DFT results

r²SCAN run on ScNbRu2Si2 in Pmn21 finished: ΔHf = -0.83 eV/atom
HSEsol run on NiAs-type MgTe in P63/mmc, (10-10) surface, 11.0 Å film finished: calculated electronic band gap = 2.06 eV [expt.: bulk MgTe (phase not stated): band gap = 3.5 eV (approximate value)]
GGA-PBEsol run on sodium nitrite(100) surface in Imm2, thickness t = 7.1 Å finished: ionization energy = 5.59 eV
LDA run on SnGeSSe in Pmc2_1, freestanding sheet, 2-layer (remark: doubtful) finished: CBM depth below vacuum = 4.17 eV